Simulation summary

Q: What does r2SCAN+D3(BJ) give for Pt2HfS2Se4 (Cm, #8)?
A: The electron effective mass is 0.43 m_e.

Q: What does r²SCAN give for Al2CuCo3 (P4mm, #99) (remark: doubtful)?
A: The shear modulus (Hill average) is 73.96 GPa, the Young's modulus (Hill average) is 186.8 GPa, the elastic constant C11 is 170.1 GPa, the elastic constant C12 is 78.53 GPa, the elastic constant C13 is 139.0 GPa and the elastic constant C33 is 220.9 GPa.

Task: estimate the HSE06 result for VRb2Br4I2 (C2/m, #12) (remark: doubtful: the cell isn't fully relaxed).
Answer: largest spin moment on one atom 1.198 μB

Q: What does MACE-MPA-0 (machine-learned potential) give for MgCaSeS (Amm2, #38) (uniaxial strain ε = -1.2% along [010])?
A: The volume is 24.3 Å³/atom.